First-principles data

At the ωB97M-V//ωB97X-D3(BJ) level, the gas-phase dissociation TeH(NCO)⁺ → Te(NCO)⁺ + H (remark: not checked against measurements) shows a fragmentation energy at 0 K of 2.55 eV.
According to transition-state theory on r2SCAN+rVV10, the etch step (*N)2SiF2 + HF(g) + NH3(g) → (*N)SiF3 + *NH + NH3(g) (HF breaking the Si-N back bond, with NH3 as the proton's relay; once the site has reacted with 1 HF) on amorphous Si3N4 with 4.3 F and 4.3 NH per nm² (at the Si that starts bonded to F at 1.58, F at 1.58, N at 1.72 and N at 1.74 Å, whose 1.72 Å bond breaks, 1.16 nm² cell) (remark: this method missed its lab check on barriers; a higher saddle may lie on the way; a lower adsorbed state, with the proton already passed, may exist; its edge-sharing tetrahedra may be unusually reactive; one patch of a glass that a learned potential made; one site of one small amorphous model; the surface is metastable, as it has a lower form) has a log₁₀ of the surface reaction rate constant k (s⁻¹) from the adsorbed state at 25 °C of -0.4, a log₁₀ of the surface reaction rate constant k (s⁻¹) from the adsorbed state at 250 °C of 4.9 and a log₁₀ of the surface reaction rate constant k (s⁻¹) from the adsorbed state at 600 °C of 7.8.
According to scalar-relativistic ωB97M-V, the isolated neutral Rb–Re diatomic system (lowest electronic state found, classical scattering, repulsive part of the potential, vs. center-of-mass energy) (remark: not checked against measurements) has a σm at 100 eV of 5.08 Å², a σm at 300 eV of 3.26 Å², a σm at 1000 eV of 1.84 Å² and a σm at 3000 eV of 1.02 Å².
According to HSE06 + Boltzmann transport with a constant mean free path, LaNiAsO (P4/nmm) (r2SCAN structure) (remark: the same calculation in r2SCAN missed its lab check; the mean Hall coefficient's sign depends on the scattering that is assumed; so anisotropic that a polycrystal's value can lie far from the mean; numerically unsure, as it hardly conducts in one direction) has an ordinary low-field Hall coefficient RH for B ∥ a at 295 K (negative for electrons) of 0.024 ×10⁻¹⁰ m³/C, a 295 K low-field ordinary Hall coefficient (B along c, electrons negative, holes positive) of -1.06 ×10⁻¹⁰ m³/C and a direction-averaged initial slope dρ_H/dB of the ordinary Hall resistivity at 295 K (negative if electron-like) of -0.337 ×10⁻¹⁰ m³/C.
At the r2SCAN+rVV10 level, TiO₂:Sn (rutile, 1 Sn_Ti in 16 f.u.) (stress-free, space group Fmmm, the ideal rutile cell's axes a ≤ b) (remark: not checked against measurements; functionals disagree on whether it's polar; undoped rutile TiO2 comes out much too soft; includes local shifts around the defects) shows an ionic polarisation using formal charges of 0.0 μC/cm².
According to PBEsol ΔSCF on r2SCAN+rVV10 geometries, an O atom (in a molecule with no bond to the surface; bonded to C and Si; accepting an H bond from O; one of 2 alike) of intact adsorbed SiPh(OMe)3 on non-crystalline SiO₂ carrying 4.1 OH per nm² of surface (coverage = 0.69/nm2) (remark: its lab check passed, but had no case like this; one small patch, and a learned potential made the glass; the surface is metastable, as it has a lower form) has an EB(O 1s) (adsorbate-free surface E_vac = 0, calibrated to one experimental line) of 538.28 eV and an O 1s chemical shift referenced to the substrate's own O 1s line of 0.12 eV.
According to DFT (r2SCAN), nitrogen incorporated in place of oxygen in an amorphous oxide of In, Ga and Zn in the atomic ratio 4:2:3 (fourfold O site in the pristine host, with Zn at 1.94 Å and In at 2.12, 2.24 and 2.28 Å) (remark: a learned potential made the glass; not checked against measurements, and a related check on crystals missed; a single hole may be bound too weakly; one site in one model) has an effective correlation energy U_eff of 0.03 eV.
According to transition-state theory on HSE06-D3(BJ)//r2SCAN+rVV10 with a CCSD(T) cluster correction, the reaction Si2H6(g) → SiH3* + SiH3* (dissociative adsorption; SiH3 goes to the Ge atom and SiH3 to the Si atom) at two bonded surface atoms (bare Si and bare Ge) on otherwise H-passivated Si(110) surface (1.25 nm² surface cell) (remark: r2SCAN+rVV10 missed its lab check on barriers) has a log10 of the reaction rate per free site in s⁻¹ from the gas at 1 Torr and 400 °C of -0.7, a log10 of the reaction rate per free site in s⁻¹ from the gas at 1 Torr and 600 °C of -0.2, a log10 of the reaction rate per free site in s⁻¹ from the gas at 1 Torr and 800 °C of 0.2, a log10 of the reaction rate per free site in s⁻¹ from the gas at 1 Torr and 1000 °C of 0.4, a log10 k (s⁻¹) for barrier crossing from the adsorbed state, 400 °C of 7.0 and a log10 k (s⁻¹) for barrier crossing from the adsorbed state, 600 °C of 8.1.